Computed values

Calculations on PdBaCl4 [Pbcn] with rVV10 (remark: doubtful: it includes the strain energy of another functional's geometry) yield a formation energy from the elements of -1.72 eV per atom.
With HSE06, we obtain for antifluorite potassium hexabromoiridate(IV) (remark: doubtful: it includes the strain energy of another functional's geometry) a formation energy from the elements of -1.06 eV per atom.
With SevenNet-0 (machine-learned potential), we obtain for ordered Al0.5Ga1.5SeSTe [P1] a formation energy from the elements of -0.64 eV per atom.
With r2SCAN, we obtain for Ag3Na9Sb4O16 [P2] a formation energy from the elements of -1.55 eV per atom.
With LDA, we obtain for potassium lead tribromide [Cmcm] (remark: doubtful: it includes the strain energy of another functional's geometry) a formation energy from the elements of -1.49 eV per atom.
Calculations on monoclinic zinc diphosphide with rMS-RPBEl (remark: doubtful: it includes the strain energy of another functional's geometry) yield a formation energy from the elements of -0.22 eV per atom. Experiment gives ZnP2 (phase not stated) a formation enthalpy of -101.7 kJ/mol (298 K, relative to white phosphorus).
Calculations on RhTa [P4/nmm] with SevenNet-0 (machine-learned potential) yield a formation energy from the elements of -0.52 eV per atom.
With r2SCAN, we obtain for a 2D sheet of ordered In0.5Al0.125Ga0.375S0.75Se0.25 a formation energy from the elements of -0.74 eV per atom.
With PET-OMAD-S (machine-learned potential), we obtain for AgCu3 [P4/nmm] a formation energy from the elements of 0.05 eV per atom.
Calculations on YScTa2Ir4Sb2P2 [Pm] with HSE06 yield a formation energy from the elements of -0.94 eV per atom.
With r2SCAN, we obtain for Li2RaGeSe4 [I-42m] a formation energy from the elements of -1.32 eV per atom.
Calculations on AuCo2Hf2 [P4/mbm] with PBEsol yield a formation energy from the elements of -0.46 eV per atom.
With r2SCAN+rVV10, we obtain for MnAs2F12 [P-1] a formation energy from the elements of -2.45 eV per atom.
With r2SCAN, we obtain for CuAuGe4P4 [P2/c] a formation energy from the elements of 0.17 eV per atom.
With r2SCAN+rVV10, we obtain for CrB-type YGe [Cmcm] (remark: doubtful: it includes the strain energy of another functional's geometry) a formation energy from the elements of -1.02 eV per atom.
With PET-OMat-S (machine-learned potential), we obtain for WTa2 [I4/mmm] a formation energy from the elements of -0.07 eV per atom.